r2SCAN predicts that YPd3Al2 (space group P6/mmm) has a density of 7.353 g/cm3, a nearest-neighbor distance averaged over all atoms of 2.645 Å, a unit-cell parameter a of 5.531 Å, a lattice parameter c of 3.940 Å and an average Pd-site bond length (8 nearest neighbors) of 2.651 Å.
r2SCAN predicts that orthorhombic CuGaC4P2N2 (space group #35) (remark: doubtful: the cell and its end members may not have kept one structure) has an excess enthalpy over a mechanical mixture of P-43m CuGaC4N4 and P-43m CuGaC4P4 of -39.91 meV per atom.
HSE06 predicts that hexagonal Ti6InSi (space group #187) has a calculated electronic band gap of 0.00 eV.
PBEsol gives B19 WIr a calculated electronic band gap of 0.00 eV.